Computed values

compound; functional; remark; nearest-neighbor Re distance at the saddle point of the minimum-barrier hop [Å]; vertical distance above the clean surface's outermost atom at the saddle of the minimum-barrier hop [Å]; Bader charge at the saddle point of the lowest-barrier hop [e]; magnitude of the adatom's Hirshfeld magnetic moment (spin only) at the easiest hop's transition state [μB]
individual tungsten adatom on a two-monolayer pseudomorphic rhenium film on Ru(0001); r²SCAN+rVV10; the added element's arrangement is assumed; 2.35; 1.86; 0.18; 0.00
one adsorbed Si atom on an Re(0001) substrate; r²SCAN+rVV10; -; 2.36; 1.87; 0.29; 0.00